Simulation summary

Task: estimate the VASP (PBE-D3) result for the SiO₂ molecular sieve with AFI topology at 2 bar and 270 K (20% Xe in Kr, desorption at 0.02 bar).
Answer: gravimetric working capacity 0.421 mmol/g and proportion of the adsorbed gas released 38.2 %